Computed values

We ran an optimally tuned hybrid (PBE-based) on Mg1 S1 Te1 Zn1 (space group #160) and found that its tuned short-range Fock exchange fraction α is 35.7 % and its spread Ω of the Wannier function used in the optimal tuning is 3.25 Å².